Formula; Symmetry; System; Theory; Remark; Result; measured
trigonal Ge3C; P3m1, #156; at 4 GPa; PBE; -; density of states within about 0.2 eV of the Fermi level 0.115 states/eV per atom; -
rhombohedral ordered YAl0.5Ga0.5O3; R3, #146; -; HSE06@PBE; -; computed band gap 5.07 eV; -
rhombohedral TiSrO3; R3m, #160; +1.5% biaxial strain in the (11-20) plane; r²SCANh; doubtful: the cells may differ in a second way, such as a distortion that only some of them made, so their differences needn't come from the stated change; computed band gap 3.39 eV; unstrained TiSrO3 (Pm-3m): band gap 3.2 eV (298 K)
orthorhombic BaO2; Pnma, #62; -; PET-MAD-S 1.6 (machine-learned potential); -; energy relative to the I4/mmm structure 33.92 meV/atom; -